Computed values

LDA predicts that an isolated sheet of C (+1% uniaxial strain in its plane, at right angles to a shortest lattice vector) has a softest optical mode frequency at q = 0 (negative if unstable) of 894.4 cm^-1. GFN1-xTB (tight binding) predicts that TaSi₅C₆ (Pm, #6) has a softest optical mode frequency at q = 0 (negative if unstable) of 101.7 cm^-1. PET-OMat-S (machine-learned potential) gives CuCrTe₂ (P3̄m1, #164) a softest optical mode frequency at q = 0 (negative if unstable) of 57.99 cm^-1. PBEsol gives MnSe (P6₃/mmc, #194) (+0.5% uniaxial strain along [0001]) a softest optical mode frequency at q = 0 (negative if unstable) of 98.66 cm^-1. SevenNet-l3i5 (machine-learned potential) gives Lu₂TiAlO₆ (Fm3̄m, #225) a softest optical mode frequency at q = 0 (negative if unstable) of -322.7 cm^-1. MACE-MPA-0 (machine-learned potential) gives TiWSi₄ (Amm2, #38) (remark: doubtful: it relaxed to a cell whose proportions differ from the given one's by over 8%) a softest optical mode frequency at q = 0 (negative if unstable) of 95.57 cm^-1. MACE-MPA-0 (machine-learned potential) predicts that TiWO₅ (Amm2, #38) has a softest optical mode frequency at q = 0 (negative if unstable) of -364.4 cm^-1. PBEsol gives ordered Ga₀.₅In₀.₅N (R3̄m, #166) (on the lattice of GaScN2) a softest optical mode frequency at q = 0 (negative if unstable) of 153.2 cm^-1. r²SCAN gives HgZnSSe (P3m1) a softest optical mode frequency at q = 0 (negative if unstable) of 34.55 cm^-1. r²SCAN gives hcp Cu a softest optical mode frequency at q = 0 (negative if unstable) of 115.0 cm^-1. PBE+D3(BJ) predicts that Bi₃Te₂Se (P3̄m1, #164) has a softest optical mode frequency at q = 0 (negative if unstable) of 19.47 cm^-1. SevenNet-0 (machine-learned potential) gives ordered Ge₀.₂₅Si₀.₇₅O₂ (C2/m, #12) (-0.8% biaxial strain in the (001) plane) a softest optical mode frequency at q = 0 (negative if unstable) of 225.5 cm^-1. PBEsol predicts that MgO (P6₃/mmc, #194) has a softest optical mode frequency at q = 0 (negative if unstable) of -35.27 cm^-1 and a mean electronic dielectric constant ε_∞ of 2.667. In experiments on MgO (Fm-3m), the electronic permittivity is 3.01 (single crystal, two-oscillator Lorentz fit, IR reflectance dispersion analysis). PBE gives an isolated sheet of ordered GaSe₀.₅S₀.₅ (+1% biaxial strain in its plane) a softest optical mode frequency at q = 0 (negative if unstable) of 60.78 cm^-1. PET-MAD-S 1.6 (machine-learned potential) predicts that HfZr₂Nb₂N₅ (Cm, #8) has a softest optical mode frequency at q = 0 (negative if unstable) of 113.8 cm^-1. PET-OMat-S (machine-learned potential) predicts that Pb₂MnFeO₆ (P4/mmm, #123) has a softest optical mode frequency at q = 0 (negative if unstable) of -74.61 cm^-1. PET-OMat-S (machine-learned potential) predicts that GeV2Te4 (I-4m2) has a softest optical mode frequency at q = 0 (negative if unstable) of -40.65 cm^-1. PET-OMat-S (machine-learned potential) gives Re₃Mn₃In₂C₂ (Pmmm, #47) (remark: not the ground state) a softest optical mode frequency at q = 0 (negative if unstable) of 72.66 cm^-1. MACE-MPA-0 (machine-learned potential) gives ordered Ga₀.₇₅Al₀.₂₅As (Cm, #8) (+0.5% biaxial strain in the (001) plane) a softest optical mode frequency at q = 0 (negative if unstable) of 61.72 cm^-1. r²SCAN predicts that NbP (I4₁md, #109) (+2.25% biaxial strain in the (001) plane) has a softest optical mode frequency at q = 0 (negative if unstable) of 161.8 cm^-1. PBE gives ScBiO₂Te (I4mm, #107) (on the lattice of ScBiO2Se) a softest optical mode frequency at q = 0 (negative if unstable) of 78.92 cm^-1. GFN1-xTB (tight binding) gives ordered NbS₀.₅Se₁.₅ (P3m1, #156) a softest optical mode frequency at q = 0 (negative if unstable) of -37.85 cm^-1. SevenNet-0 (machine-learned potential) gives IrIn₆Sn₂O₈ (Fm3̄m, #225) a softest optical mode frequency at q = 0 (negative if unstable) of 56.48 cm^-1. PBEsol+D3(BJ) gives ordered InP₀.₅As₀.₅ (P3m1, #156) a softest optical mode frequency at q = 0 (negative if unstable) of 41.14 cm^-1. PBEsol gives NaCl-type LaP (+3% biaxial strain in the (001) plane) a softest optical mode frequency at q = 0 (negative if unstable) of 117.4 cm^-1. SevenNet-l3i5 (machine-learned potential) gives Ba₃CdF₈ (Pm, #6) a softest optical mode frequency at q = 0 (negative if unstable) of -45.08 cm^-1. PBE gives K₂PtC₂ (P3̄m1, #164) (+1% uniaxial strain along [11-20]) a softest optical mode frequency at q = 0 (negative if unstable) of 51.49 cm^-1. PBEsol gives CuAu-ordered AgInSe₂ (+1.5% biaxial strain in the (110) plane) a softest optical mode frequency at q = 0 (negative if unstable) of 32.18 cm^-1. MACE-MPA-0 (machine-learned potential) predicts that TiTaNbNi₉ (P4mm, #99) has a softest optical mode frequency at q = 0 (negative if unstable) of 77.43 cm^-1. EAM (force field) gives WMo2 (P-3m1) (+1% biaxial strain in the (0001) plane) a softest optical mode frequency at q = 0 (negative if unstable) of 155.0 cm^-1. PET-MAD-S 1.6 (machine-learned potential) gives ordered Sn₀.₃₇₅Ge₀.₀₆₂₅Si₀.₅₆₂₅ (R3m, #160) a softest optical mode frequency at q = 0 (negative if unstable) of 23.04 cm^-1. MACE-MPA-0 (machine-learned potential) predicts that Zr2Ti2Si3Ge (Pm) has a softest optical mode frequency at q = 0 (negative if unstable) of 118.0 cm^-1.